Calculations on CsCl-type CaTl in Pm-3m with PBE yield an elastic constant C44 of 25.36 GPa, a Poisson's ratio (Hill average) of 0.254, a longitudinal speed of sound in a polycrystal of 2.851 km/s, a transverse speed of sound in a polycrystal of 1.637 km/s and an elastic Debye temperature of 174.3 K.